DFT results

[r²SCAN+rVV10] PbAuScO₅ in No. 19, spin-restricted: theoretical density = 8.17 g/cm³, cohesive energy E_c = 4.85 eV/atom
[r²SCAN+rVV10] BiPtO₄ in No. 10: theoretical density = 10.04 g/cm³, energy above the convex hull of competing phases = 81 meV atom⁻¹, cohesive energy E_c = 4.27 eV/atom, electronic density of states at the Fermi level N(E_F) = 0.16 per eV per atom
[r²SCAN+rVV10] AgCu₂SbO₄ in No. 15: theoretical density = 7.34 g/cm³, energy above the convex hull of competing phases = 76 meV atom⁻¹, cohesive energy E_c = 4.13 eV/atom
[r²SCAN+rVV10] Pd₅Te₄ in No. 150: theoretical density = 8.52 g/cm³, energy above the convex hull of competing phases = 60 meV atom⁻¹, cohesive energy E_c = 3.91 eV/atom, electronic density of states at the Fermi level N(E_F) = 0.28 per eV per atom